Simulation summary

PbZr0.75Hf0.25O3 (Pbam), random alloy / r²SCAN / average volume per atom 14.3 Å³/atom
Cs₂InP₂Rb (#72), In vacancy defect (VIn) / r2SCAN+rVV10 with HSE06 band edges / transition level ε(+3/+2) measured from the VBM 0.12 eV / transition level ε(+3/+2) measured down from the CBM 1.44 eV / transition level ε(+2/+1) measured from the VBM 0.56 eV / transition level ε(+2/+1) measured down from the CBM 1.00 eV / transition level ε(-2/-3) measured from the VBM 1.41 eV / transition level ε(-2/-3) measured down from the CBM 0.15 eV
As₂Ge₃Se₆ (#166), (01-111) facet, Se-terminated, with Ge₃As₂Se₄ beneath / r2SCAN+rVV10 / out-of-plane displacement of outer selenium atoms (positive away from the slab centre) -0.23 angstrom
cubic Y2O3 (Ia-3), Ca on Y's site next to Ca on Y's site / r²SCAN / association energy ((Ca(Y)-Ca(Y))⁻² from Ca(Y)⁻¹ + Ca(Y)⁻¹, positive = bound) -0.37 eV
Cs₃O₃Sb (#198), (110) facet, O-terminated, with CsO₂ beneath, from the bulk band edges / HSE06 / electron affinity (EA) 0.25 eV
gallium(III) nitride, Zn substitutional on Ga (ZnGa) / r²SCAN / transition level ε(0/-1) measured from the VBM 0.20 eV; vs experiment: GaN (P63mc): defect level above the valence band 1.2 eV (for Zn, acceptor, one of four Zn-related levels)
α-quartz silicon dioxide, F-B pair (Fᵢ–B(Si)) / HSE06 (remark: B_Si–F_i can rearrange into a lower defect; F_i can rearrange into a lower defect) / association energy ((B(Si)-Fᵢ)⁻¹ from B(Si)⁻¹ + Fᵢ⁰, positive = bound) 0.64 eV
indium gallium zinc oxide (#160), Nb substitutional on Zn (NbZn) / r2SCAN with HSE06 band edges (remark: further charges may be stable) / unpaired electron number in the q = +3 state 0.00 / unpaired electron number in the q = +2 state 1